DFT results

pristine p(2×2)-reconstructed Ge(100) with buckled dimers, Co atom (bonded to 5 C and Co, and to Ge of the surface) of intact adsorbed dicobalt hexacarbonyl tert-butylacetylene, surface concentration Γ = 0.78 nm⁻² | r²SCAN+rVV10 (remark: partly dissociated, with a bond stretched by over 18%) | Co-C bond length (min): 1.75 angstrom | longest Co–C bond length: 2.24 angstrom | cobalt–cobalt bond length: 2.49 angstrom | d(Co–Ge_surf): 2.47 angstrom | perpendicular height above the outermost heavy atom of the adsorbate-free substrate: 2.0 angstrom